## rhombohedral NaLi<sub>4</sub>NBr<sub>2</sub> (R-3m), (11-20) slab, 5.7 Å slab
DFT-LDA results
E<sub>vac</sub> − E<sub>VBM</sub>: 3.69 eV

## Hf3Ti2N5 (I4/mmm), (001) surface, 11.0 Å film
DFT (PBEsol) results
work function Φ: 2.31 eV

## CoCu3Sn6 (P3m1)
MACE-MPA-0 (machine-learned potential) results
bulk modulus: 70 GPa

## Ti2Co3Ni4Al5 (P4mm), Li substituting for Ni (site 3 of 4), 12.5% Li
DFT (r2SCAN) results
DOS near E<sub>F</sub> (about ±0.4 eV): 0.621 states/eV per atom

## rhombohedral Rb<sub>4</sub>MnBr<sub>6</sub> (R-3c), neutral oxygen interstitial, pure-element reservoirs, 44-atom supercell
DFT (PBEsol) results
formation enthalpy: 0.36 eV

## tetragonal TaIr<sub>2</sub>Cu (P4/mmm), molybdenum-on-tantalum substitution, 1 in every 8 substituted
hybrid DFT (HSE06) results
DOS near E<sub>F</sub> (about ±0.4 eV): 0.234 states/eV per atom

## trigonal Ba<sub>7</sub>Al<sub>13</sub> (P-3m1), potassium-on-barium substitution (site 2 of 4), 1 in every 14 substituted
DFT (PBEsol) results
unit-cell parameter a: 5.950 angstrom
lattice constant c: 16.98 angstrom
mean dopant–neighbour distance over the 16 closest atoms: 3.522 angstrom
relative change in mean atomic volume: -0.154 %

## HfZr2Cr2N5 (C2/m)
DFT (PBEsol) results
volume per atom: 10.6 Å3/atom

## orthorhombic BaZn<sub>5</sub> (Cmcm), gallium-on-zinc substitution (site 2 of 3), 1 in every 20 substituted
optB88-vdW results
remark: doubtful: it includes the strain energy of another functional's geometry
ΔE<sub>sub</sub>: -0.09 eV

## orthorhombic Pd<sub>3</sub>Cu<sub>3</sub>In<sub>2</sub> (Pmmm), lead-on-indium substitution, 1 in every 8 substituted
DFT (r2SCAN) results
ΔE<sub>sub</sub>: 1.15 eV

## tetragonal ordered Hf<sub>0.8</sub>Zr<sub>0.2</sub>C (I4/m), (110) slab, 15.5 Å slab
HISS results
work function Φ: 4.04 eV

## rhombohedral Zn<sub>7</sub>S<sub>5</sub>SeTe (R3m), neutral zinc-site vacancy (site 6 of 7), supercell size: 42 atoms
r²SCAN+D3(BJ)-ATM results
calculated largest spacing between adjacent energy levels near the Fermi level: 1.383 eV
calculated HOMO-LUMO energy gap ΔE<sub>HL</sub>: 0.000 eV

## tetragonal W<sub>2</sub>Ir<sub>9</sub>Pt (P4/mmm), neutral iridium-site vacancy (site 1 of 4), supercell size: 48 atoms
DFT (r2SCAN) results
DOS near E<sub>F</sub> (about ±0.4 eV): 0.639 states/eV per atom

## tetragonal HfFePd<sub>6</sub> (P4/mmm), neutral iron on the palladium site (next to 4 Hf and 8 Pd), pure-element reservoirs, 32-atom supercell
DFT (r2SCAN) results
formation enthalpy: 1.19 eV

## monoclinic Nb<sub>4</sub>IrPd<sub>3</sub>Si<sub>4</sub> (Pm), neutral silicon-site vacancy (site 4 of 4), pure-element reservoirs, 24-atom supercell
r²SCAN+SOC results
remark: doubtful: it includes the strain energy of another functional's geometry
formation enthalpy: 2.99 eV

## Ag<sub>2</sub>MoBr<sub>6</sub>, neutral silver on the molybdenum site in a sheet, supercell size: 36 atoms
hybrid DFT (HSE06) results
work function Φ: 6.58 eV

## monoclinic VAu<sub>7</sub>Cu<sub>8</sub> (C2/m), large pair separation
DFT (r2SCAN) results
DOS near E<sub>F</sub> (about ±0.4 eV): 0.376 states/eV per atom
spin polarisation near the Fermi level: 15.31 %
total magnetic moment per cell: 5.39 μ_B
largest single-site spin moment (m<sub>max</sub>): 2.353 μ_B

## tetragonal Ba<sub>4</sub>SbTe<sub>2</sub>Br (I4/mmm), (100) slab, 13.8 Å slab
DFT (r2SCAN) results
calculated direct gap E<sub>g</sub>,dir: 1.028 eV

## rhombohedral TeSe<sub>2</sub> (R-3m), nanosheet, number of layers: 2
rSCAN results
EA: 5.22 eV

## trigonal ordered Cd<sub>0.75</sub>Zn<sub>0.25</sub>S<sub>0.5</sub>Te<sub>0.5</sub> (P3m1), (11-20) slab, 10.7 Å slab
N12-SX results
EA: 3.53 eV

## AlCl3 (R-3)
rev-vdW-DF2 results
maximum zone-centre phonon frequency ω<sub>max</sub> of the modelled cell: 435.8 1/cm

## Mg2AuAl (Fmmm)
DFT (r2SCAN) results
unit-cell parameter a: 5.837 angstrom
b: 5.796 angstrom
lattice constant c: 8.350 angstrom
density ρ: 6.409 g/cm³
average nearest-neighbor distance ⟨d<sub>NN</sub>⟩: 2.898 angstrom
mean nearest-neighbour (NN) distance of magnesium for a coordination number of 12: 2.923 angstrom

## tetragonal Ti<sub>2</sub>Pt (I4/mmm), (100) slab, 11.0 Å slab
DFT (r2SCAN) results
DOS near E<sub>F</sub> (about ±0.2 eV): 0.811 states/eV per atom

## orthorhombic PdIn<sub>2</sub> (Fddd), (100) slab, 8.2 Å slab
hybrid DFT (HSE06) results
remark: doubtful: it includes the strain energy of another functional's geometry
surface energy: 0.77 J/m²